Computed values

Within PBE+U, Ba2Co3AgO6 (Fmmm, no. 69) is found to have a magnetic moment per atom of 0.00 μ_B/atom.
Mn2STe (Pm, no. 6) was studied in DFT (PBEsol), where its magnetic moment per atom equals 0.00 μ_B/atom.